DFT results

Task: estimate the transition-state theory on r2SCAN+rVV10 result for an isolated Zr adatom on Mo(110) (remark: this method missed its lab check on barriers).
Answer: jump rate per path along the easiest diffusion direction at 25 °C 1.1e+07 s⁻¹, jump rate per path along the easiest diffusion direction at 100 °C 1.2e+08 s⁻¹, jump rate per path along the easiest diffusion direction at 250 °C 1.9e+09 s⁻¹ and jump rate per path along the easiest diffusion direction at 400 °C 8.6e+09 s⁻¹